Computed values

Formula	Symmetry	Case	Theory	Remark	Result
CaPb2SnTe2S2	P2/m	-	DFT-HSE06	doubtful	conduction-band effective mass 0.19 m_0
WVO4(010) slab	Pmn21	slab thickness = 9.4 Å	DFT-HSE06	-	calculated band gap 0.00 eV
Ca2Ag	P-62m	-	PET-OMat-S (machine-learned potential)	-	atomic volume 31.0 Å3/atom
Si6C5Ge	C222	neutral C vacancy (site 2 of 3), 72-atom cell, from the pure elements	PET-MAD-S 1.6 (machine-learned potential)	-	energy of formation 2.97 eV